Within DFT (PBEsol), Li2VMo3N6 in Cm is found to have a net magnetization of 0.08 μ_B/atom.
cubic Be3N2 was studied in r2SCAN+rVV10, where its net magnetization equals 0.00 μ_B/atom.
Within r2SCAN meta-GGA, LiThNpO6 in Pbcn is found to have a net magnetization of 0.00 μ_B/atom.
La3B2 in Pm was studied in r2SCAN meta-GGA, where its net magnetization equals 0.08 μ_B/atom.
ScHf3N5 in R-3m was studied in r2SCAN meta-GGA, where its net magnetization equals 0.00 μ_B/atom.
Y2MgSiO6 in Cmc21 was studied in r2SCAN+U, where its net magnetization equals 0.00 μ_B/atom.
Within r2SCAN meta-GGA, Ba2SbI in R-3m is found to have a net magnetization of 0.00 μ_B/atom.
Fe3NiB2 in Fmm2 was studied in r2SCAN meta-GGA, where its net magnetization equals 1.23 μ_B/atom.
Ir2O3F in P2/m was studied in r2SCAN meta-GGA, where its net magnetization equals 0.00 μ_B/atom.
Nb10V14GaSn7H2 in Pmmm was studied in r2SCAN meta-GGA, where its net magnetization equals 0.00 μ_B/atom.
Within r2SCAN meta-GGA, Li2Mg3VMo6N12 in P-31m (remark: the magnetic order is undecided) is found to have a net magnetization of 0.04 μ_B/atom.
Within r2SCAN meta-GGA, Al3Sn2F17 in P-1 is found to have a net magnetization of 0.00 μ_B/atom.
Within r2SCAN meta-GGA, ThNi2Ir3 in P6/mmm is found to have a net magnetization of 0.00 μ_B/atom.
Zn2SnSiN4 in Pc was studied in r2SCAN+rVV10, where its net magnetization equals 0.00 μ_B/atom.
Within r2SCAN meta-GGA, Ba4CoS5 in Pca21 is found to have a net magnetization of 0.00 μ_B/atom.
CsAgCoF6 in P-1 was studied in r2SCAN+U, where its net magnetization equals 0.00 μ_B/atom.
Within r2SCAN meta-GGA, chalcopyrite-type CuFeSe2 is found to have a net magnetization of 0.00 μ_B/atom.
Within r2SCAN meta-GGA, CuAlSn2 in C2 is found to have a net magnetization of 0.00 μ_B/atom.
Within r2SCAN+U, Co3Ir2O7 in Pmn21 is found to have a net magnetization of 0.00 μ_B/atom.
Within HSE06 hybrid DFT, Sr4Lu3F17 in R-3 is found to have a net magnetization of 0.00 μ_B/atom.
TiW2O6 in P42/mnm was studied in r2SCAN+U, where its net magnetization equals 0.00 μ_B/atom.
V2CrTcNiAlB4 in Pmm2 was studied in r2SCAN meta-GGA (remark: the magnetic order is undecided), where its net magnetization equals 0.11 μ_B/atom.
Within r2SCAN+U, CuAl2O4 in I-42d is found to have a net magnetization of 0.00 μ_B/atom.
Within r2SCAN meta-GGA, Mn5Ni5Ga2 in Amm2 (remark: the magnetic order is undecided) is found to have a net magnetization of 0.36 μ_B/atom.